{"formula": "HfZrIr2W2 intermetallic", "sg": "Imm2, orthorhombic", "xc": "r2SCAN meta-GGA", "elastic Debye temperature θD [K]": 315.8}
{"formula": "Nb2CoNi3", "sg": "P63/mmc", "xc": "GGA-PBEsol", "single-crystal elastic constant C13 [GPa]": 145.7, "single-crystal elastic constant C33 [GPa]": 418.7, "single-crystal elastic constant C44 [GPa]": 91.30, "largest atomic spin magnetic moment [μ_B]": 0.597, "νH": 0.312, "longitudinal sound velocity vl (polycrystalline) [km s⁻¹]": 6.277}
{"formula": "hafnium zirconium rhodium antimonide (Hf3Zr3RhSb2)", "sg": "P31m, trigonal", "case": "Sc substituting for Hf, 1 in 9", "xc": "PET-OMat-S (machine-learned potential)", "substitutional energy [eV]": -0.1}
{"formula": "Cd2Hg2ZnS5", "sg": "Cm", "case": "(010) surface, 8.1 Å film", "xc": "HSE12s", "E_vac − E_VBM [eV]": 6.5}
{"formula": "IrCo11", "sg": "P-6m2", "case": "Rh substituting for Co (site 3 of 6), 9.09% Rh", "xc": "GGA-PBEsol", "density of electronic states g(E) within roughly 0.4 eV on either side of the Fermi level [states/eV per atom]": 1.111, "spin polarisation in the vicinity of the Fermi level [%]": -26.87, "net spin magnetization integrated over the cell [μ_B]": 16.85, "largest atomic spin magnetic moment [μ_B]": 1.765}
{"formula": "cadmium zinc sulfide (CdZn6S7)", "sg": "R3m, rhombohedral", "case": "Bi substituting for Zn (site 2 of 6), 1 in 18", "xc": "DFT-LDA", "remark": "doubtful: it includes the strain energy of another functional's geometry", "substitutional energy [eV]": 3.1}
{"formula": "strontium phosphide (Sr2P)", "sg": "R-3m, rhombohedral", "case": "(10-11) surface, 11.2 Å film", "xc": "r2SCAN meta-GGA", "surface energy per unit area [J m-2]": 0.5}
{"formula": "Hf3Co2Au3 intermetallic", "sg": "P-62m, hexagonal", "case": "(10-10) surface, 18.0 Å film", "xc": "HSE06 hybrid DFT", "density of electronic states g(E) within roughly 0.2 eV on either side of the Fermi level [states/eV per atom]": 0.427}
{"formula": "LaPt2Zn4", "sg": "P42/mnm", "case": "(100) surface, 11.3 Å film", "xc": "r2SCAN+SOC", "E_vac − EF [eV]": 4.1}
{"formula": "PtCu3Zn4 intermetallic", "sg": "Pmma, orthorhombic", "case": "neutral Zn-site vacancy (site 1 of 2), 32-atom cell, from the pure elements", "xc": "MACE-MPA-0 (machine-learned potential)", "energy of formation [eV]": 1.2}
{"formula": "magnesium tin oxide (MgSn2O3)", "sg": "Pmmn, orthorhombic", "case": "neutral Sn-site vacancy, 24-atom cell, from the pure elements", "xc": "LAK", "remark": "doubtful: it includes the strain energy of another functional's geometry", "energy of formation [eV]": 2.1}
{"formula": "yttrium palladium germanide (Y4Pd3Ge)", "sg": "Pmm2, orthorhombic", "case": "neutral Pd-site vacancy (site 2 of 3), 32-atom cell", "xc": "r2SCAN+D3(BJ)", "density of electronic states g(E) within roughly 0.4 eV on either side of the Fermi level [states/eV per atom]": 0.648}
{"formula": "Sr3Ga3Ge2TaO14", "sg": "P321", "case": "In substituting for Ge, 1 in 4", "xc": "DFT-LDA", "remark": "doubtful: it includes the strain energy of another functional's geometry", "substitutional energy [eV]": 4.0}
{"formula": "Ti3Ni5 intermetallic", "sg": "P4/mmm, tetragonal", "xc": "vdW-DF3-opt2", "density of electronic states g(E) within roughly 0.2 eV on either side of the Fermi level [states/eV per atom]": 0.642}
{"formula": "vanadium molybdenum silicide (V2MoSi)", "sg": "Ama2, orthorhombic", "xc": "OFR2", "remark": "doubtful: it includes the strain energy of another functional's geometry", "formation energy [eV per atom]": -0.5}
{"formula": "indium manganese vanadium fluoride (InMnVF6)", "sg": "P312, trigonal", "case": "(11-20) surface, 11.0 Å film", "xc": "PET-OMat-S (machine-learned potential)", "surface energy per unit area [J m-2]": 0.4}